Formula & Case & Functional & Remark & net Mo GPC at 300 °C [atoms/nm²] & net Si GPC at 300 °C [atoms/nm²] & net Mo GPC at 400 °C [atoms/nm²] & net Si GPC at 400 °C [atoms/nm²] \\
\hline
thermal atomic layer deposition of MoSi₂ from Mo(C₆H₆)₂ followed by SiH₃N(CH₃)₂ on the Mo/Si-terminated (110) surface of tetragonal MoSi₂ & doses: 10 Pa for 2 s then 100 Pa for 10 s, with 5 s purges & a mean-field microkinetic model on RPBE//rev-vdW-DF2 (worse than guessing on published processes) & this model missed its lab check; the model has no sink for the precursor's carbon, so any that stays limits growth; no growth of MoSi2; that may be false, as this functional puts deposition too far uphill & 0.00 & 0.00 & 0.00 & 0.00 \\